Compound  Symmetry  System  Method  Result
CdLi₂Se₂  P3m1  -  r2SCAN  inverse polar-phonon emission rate of hot electrons 11.3 fs; Fröhlich energy-loss rate per hot electron 2.060 eV/ps; eff. mass of a hot conduction-band electron 0.187 mₑ; hot-hole polar optical phonon emission time 4.8 fs; Fröhlich cooling rate of a hot hole 4.925 eV/ps; m* of hot holes 1.112 mₑ
AuPtTh  I4/mmm  -  phonons alone in PBEsol, at 300 K  electron mean free path at 300 K 11.6 nm
AuIn₄Li  P4/nbm  -  r2SCAN  calculated band gap 0.00 eV
cinnabar (HgS)  P3221  carriers: electrons  a calculation of masses (PBEsol's bands fitted to HSE06's, with spin-orbit coupling)  smallest principal electron effective mass (HSE06) 0.33 mₑ; effective mass m* of electrons along the axis of largest mass from the HSE06 hybrid functional 0.63 mₑ; n-type DOS effective mass md* at the HSE06 level 0.54 mₑ; assured electron DOS mass mde calculated with the HSE06 hybrid functional 0.54 mₑ; electron complexity factor (HSE06) 1.2; assured electron complexity factor (HSE06) 1.2
NaSr2Pt2  Immm  -  r2SCAN  magnetization M 0.00 μB per atom
H₁₁Mg₄Rh₂  P4mm  -  r2SCAN  E_f -0.32 eV/atom
HgNbO3  I41/amd  -  r2SCAN+rVV10  mean atomic volume 15.0 Å^3/atom
ScZrGaN  P63mc  -  r2SCAN  mean atomic volume 15.9 Å^3/atom